DFT results

With r2SCAN on HSE06 geometries, we obtain for a vanadium atom occupying a titanium lattice site in anatase TiO2 (charge 0, spin 1/2, about Cs symmetry, nucleus: V with 6 O at 1.77 to 2.08 Å, part of the defect and with the most spin) (remark: transition-metal guests' couplings missed their lab check; the orbital term is left out, and may be large) a Fermi contact contribution to the ⁵¹V hyperfine coupling of -103 MHz and an axial anisotropy (A_∥ − A_iso)/2 of the ⁵¹V hyperfine tensor of -100 MHz.

Calculations on a boron atom occupying a carbon lattice site complexed with a vanadium atom occupying a silicon lattice site in 4H-SiC (4H polytype, charge -1, spin 1/2, on the quasi-cubic site of C and the quasi-cubic site of Si, about Cs symmetry, nucleus: V with 3 C at 1.97 to 1.98 Å and 1 B at 2.00 Å, part of the defect and with the most spin) with HSE06 hybrid DFT (remark: transition-metal guests' couplings missed their lab check; a mean over unlike nuclei or directions; sensitive to the k-mesh; the orbital term is left out, and may be large) yield a Fermi contact contribution to the ⁵¹V hyperfine coupling of -57.3 MHz and an axial anisotropy (A_∥ − A_iso)/2 of the ⁵¹V hyperfine tensor of -86.0 MHz.

With DD-PBE0 on HSE06 geometries, we obtain for a vanadium atom occupying a tin lattice site in rutile SnO2 (charge 0, spin 1/2, about D2h symmetry, nucleus: V with 6 O at 1.95 to 1.97 Å, part of the defect and with the most spin) (remark: transition-metal guests' couplings missed their lab check; the orbital term is left out, and may be large) a Fermi contact contribution to the ⁵¹V hyperfine coupling of -113 MHz and an axial anisotropy (A_∥ − A_iso)/2 of the ⁵¹V hyperfine tensor of -109 MHz.

With HSE06 hybrid DFT, we obtain for a vanadium atom occupying a hafnium lattice site in zircon-type HfSiO4 (charge -1, spin 1, about Cs symmetry, nucleus: V with 7 O at 2.01 to 2.28 Å, part of the defect and with the most spin) (remark: transition-metal guests' couplings missed their lab check; the orbital term is left out, and may be large) a Fermi contact contribution to the ⁵¹V hyperfine coupling of -152 MHz and an axial anisotropy (A_∥ − A_iso)/2 of the ⁵¹V hyperfine tensor of 35.4 MHz.